Computed values

Formula	Space group	System	Functional	Remark	S (q = +1, from the q = 0 geometry)
alpha-quartz SiO₂	P3₂21, trigonal	fluorine–hydrogen complex (F_O–Hᵢ), net spin 1 μB at charge +1 and 0 μB at charge 0	HISS	one charge is never the lowest (negative U); one vibration describes it poorly; from an extrapolated curve; such values missed their lab check	44